Simulation summary

glassy Ge33Se53Te14; r2SCAN+rVV10 (remark: a learned potential made the glass; this method failed its lab check; its conductivities tend to be low); Allen-Feldman thermal conductivity at 300 K: 0.147 W/(m K); thermal diffusivity at 300 K: 0.116 mm²/s
amorphous Sb24Ge8S68; r2SCAN+rVV10 (remark: a learned potential made the glass; this method failed its lab check; its conductivities tend to be low); Allen-Feldman thermal conductivity at 300 K: 0.180 W/(m K); thermal diffusivity at 300 K: 0.131 mm²/s
glassy As0.5Te0.4Se0.1; r2SCAN+rVV10 (remark: a learned potential made the glass; this method failed its lab check; its conductivities tend to be low); Allen-Feldman thermal conductivity at 300 K: 0.138 W/(m K); thermal diffusivity at 300 K: 0.106 mm²/s
glassy SiZrOxNy (Si:Zr = 78:22, O:N = 71:29); r2SCAN+rVV10 (remark: a learned potential made the glass; this method failed its lab check; its conductivities tend to be low); Allen-Feldman thermal conductivity at 300 K: 0.880 W/(m K); thermal diffusivity at 300 K: 0.445 mm²/s
glassy Si0.82Mg0.18O1.82; r2SCAN+rVV10 (remark: a learned potential made the glass; this method failed its lab check; its conductivities tend to be low); Allen-Feldman thermal conductivity at 300 K: 0.954 W/(m K); thermal diffusivity at 300 K: 0.531 mm²/s
glassy LaYAlOxNy (La:Y:Al = 54:24:22, O:N = 61:39); r2SCAN+rVV10 (remark: a learned potential made the glass; this method failed its lab check; its conductivities tend to be low); Allen-Feldman thermal conductivity at 300 K: 0.722 W/(m K); thermal diffusivity at 300 K: 0.354 mm²/s
amorphous Zr66Ti34 oxide; r2SCAN+rVV10 (remark: a learned potential made the glass; this method failed its lab check; its conductivities tend to be low); Allen-Feldman thermal conductivity at 300 K: 1.06 W/(m K); thermal diffusivity at 300 K: 0.415 mm²/s
glassy As25Ge40S35; r2SCAN+rVV10 (remark: a learned potential made the glass; this method failed its lab check; its conductivities tend to be low); Allen-Feldman thermal conductivity at 300 K: 0.243 W/(m K); thermal diffusivity at 300 K: 0.155 mm²/s
glassy AlSiOxNy (Al:Si = 50:50, O:N = 62:38); r2SCAN+rVV10 (remark: a learned potential made the glass; this method failed its lab check; its conductivities tend to be low); Allen-Feldman thermal conductivity at 300 K: 1.27 W/(m K); thermal diffusivity at 300 K: 0.585 mm²/s
glassy Si–B–N–H (23 at.% Si, 42 at.% B, 12 at.% N and 23 at.% H, density 1.703 g/cm³); r2SCAN+rVV10 (remark: a learned potential made the glass; this method failed its lab check; its conductivities tend to be low); Allen-Feldman thermal conductivity at 300 K: 0.533 W/(m K); thermal diffusivity at 300 K: 0.321 mm²/s
glassy Al0.79Nb0.21O1.71; r2SCAN+rVV10 (remark: a learned potential made the glass; this method failed its lab check; its conductivities tend to be low); Allen-Feldman thermal conductivity at 300 K: 1.26 W/(m K); thermal diffusivity at 300 K: 0.511 mm²/s
glassy Ta0.8Ti0.13Si0.07O2.4; r2SCAN+rVV10 (remark: a learned potential made the glass; this method failed its lab check; its conductivities tend to be low); Allen-Feldman thermal conductivity at 300 K: 0.673 W/(m K); thermal diffusivity at 300 K: 0.310 mm²/s